Simulation summary

V2MoRu (P4/mmm) was studied in MACE-MPA-0 (machine-learned potential), where its formation energy equals -0.25 eV per atom. Within r²SCAN, rhombohedral C1 Ge2 Si5 (R3m) is found to have a volume of 18.3 Å³ per atom. Within SevenNet-l3i5 (machine-learned potential), BaSrAuZn (R3m) (remark: without LO-TO splitting) is found to have a highest zone-center phonon frequency of 153 cm⁻¹. rhombohedral Ca1 Hg1 I2 (R-3m) ((11-20) biaxial strain, ε = +3%) was studied in GGA-PBEsol, where its volume equals 42.0 Å³ per atom. Within HSE, Cd4ZnSeTe4 (I-4m2) (-0.75% biaxial strain in the (001) plane) is found to have a volume of 32.5 Å³ per atom. rhombohedral O12 Sc6 W1 (R-3) was studied in GGA-PBEsol, where its lowest optical phonon at the zone centre (negative if imaginary) equals 132.9 cm⁻¹, its mean electronic relative permittivity equals 5.290, its long-wavelength refractive index (mean over directions) equals 2.300 and its birefringence (extraordinary less ordinary index) equals -0.054. Within rVV10, tetragonal Hf3 Te2 (I4/mmm) ((001) biaxial strain, ε = +0.75%) is found to have a density of states within about 0.2 eV of the Fermi level of 0.579 states/eV per atom, an energy relative to the unstrained cell of 1.806 meV/atom and a mean in-plane stress, positive in tension of 1.465 GPa. tetragonal Al2 Cu1 Rh3 (P4/mmm) was studied in MACE-MPA-0 (machine-learned potential) (remark: without LO-TO splitting), where its highest zone-center phonon frequency equals 337 cm⁻¹. rhombohedral C1 Sn1 Y2 (R-3m) was studied in r2SCAN+SOC, where its formation energy equals -0.71 eV per atom. orthorhombic Mg1 O3 V1 (Cmcm) (uniaxially strained by -1% along [001]) was studied in HSE, where its largest spin moment on one atom equals 0.783 μB, its energy relative to the unstrained cell equals 0.944 meV/atom and its uniaxial stress, positive in tension equals -2.192 GPa. Within PBEsol+DMFT, tetragonal Mn1 Te4 Zn3 (P-42m) is found to have a calculated band gap of 1.67 eV. orthorhombic Al6 As1 P5 (Pmm2) was studied in r²SCAN, where its density equals 2.591 g/cm³, its mean distance to the nearest neighbour equals 2.378 Å, its lattice constant a equals 3.897 Å, its lattice constant b equals 11.70 Å, its lattice constant c equals 5.507 Å and its mean distance from the Al site to its 4 nearest neighbours equals 2.387 Å. Measurements on NiSi2 (Fm-3m) find a formation enthalpy of -86.5 kJ/mol (298 K). orthorhombic nickel disilicide (Pnnm) was studied in r2SCAN+rVV10, where its formation energy equals -0.17 eV per atom. orthorhombic hafnium monosilicide (Cmcm) was studied in r²SCAN (remark: doubtful), where its mean Fermi velocity equals 5.421 10⁵ m/s. Ti2InN MAX phase was studied in AM05, where its volume equals 14.1 Å³ per atom. Within r²SCAN, trigonal Ba2 Mg1 O3 (P-3m1) is found to have a calculated smallest direct gap of 2.731 eV. monoclinic Bi1 Sb3 Se1 Te5 (Pm) (with the lattice vectors of InSb3SeTe5) was studied in B1WC, where its calculated band gap equals 0.44 eV. Within GGA-PBEsol, monoclinic Au1 In1 Pd4 (C2/m) is found to have a lowest optical phonon at the zone centre (negative if imaginary) of 98.99 cm⁻¹. Within SevenNet-l3i5 (machine-learned potential), orthorhombic Mo1 Nb1 Pt2 Rh2 Zn2 (C222) is found to have a shear modulus (Hill average) of 49.93 GPa, a Young's modulus (Hill average) of 137.7 GPa, a Poisson's ratio (Hill average) of 0.379, a longitudinal speed of sound in a polycrystal of 4.527 km/s, a transverse speed of sound in a polycrystal of 1.997 km/s and an elastic Debye temperature of 271.0 K. Within r2SCAN+D4, cubic Ba1 Mg3 O4 (Pm-3m) is found to have a volume of 13.4 Å³ per atom. Within r²SCAN, monoclinic Br3 Cl3 Ge2 Sr1 (Cm) (remark: doubtful: it includes the strain energy of another functional's geometry) is found to have a formation energy of -1.36 eV per atom. Within HSE06+D3(BJ), MgNbVO2F8 (Cm) (+3.6% uniaxial strain along [100], other dimensions held) is found to have a calculated band gap of 4.80 eV. Within PET-OMat-S (machine-learned potential), rhombohedral Rb3 Se1 Ta1 Te3 (R3m) is found to have a bulk modulus of 11 GPa. Within SG4, hexagonal B2 Ba1 Ir3 (P6/mmm) is found to have a density of states within about 0.2 eV of the Fermi level of 0.200 states/eV per atom. AuSn2In (I-4m2) (on the lattice of AuAg2In) was studied in HSE, where its calculated band gap equals 0.00 eV. monoclinic Be1 Pb1 S2 (C2/m) was studied in GGA-PBEsol (remark: without LO-TO splitting), where its highest zone-center phonon frequency equals 599 cm⁻¹. Within MACE-MPA-0 (machine-learned potential), NiAgCu3 (R3m) (remark: without LO-TO splitting) is found to have a highest zone-center phonon frequency of 239 cm⁻¹. tetragonal Be1 Ca3 O4 (I-42m) was studied in GGA-PBEsol (remark: without LO-TO splitting), where its highest zone-center phonon frequency equals 595 cm⁻¹. Within HSE, hexagonal N1 V3 (P6322) is found to have a formation energy of -0.76 eV per atom. Within GGA-PBEsol, tetragonal Cr6 Si1 Zn1 (P4/mmm) (remark: doubtful; without LO-TO splitting) is found to have a highest zone-center phonon frequency of 376 cm⁻¹. monoclinic Ca1 Mg3 Se4 (Cm) (under 1 GPa) was studied in GGA-PBEsol, where its static dielectric constant equals 10.9. BeAg2GeS4 (I-4) (+3.38% shear strain between [110] and [001]) was studied in WC, where its calculated smallest direct gap equals 1.376 eV.